DFT results

compound, space group, theory, remark, ΔE_mix vs. C2/m CaV2O6 and C2/m CaNb2O6 [meV/atom]
CaNbVO6, Cm, PET-OMat-S+D3(BJ) (machine-learned potential), doubtful: the cell and its end members may not have kept one structure, 3.141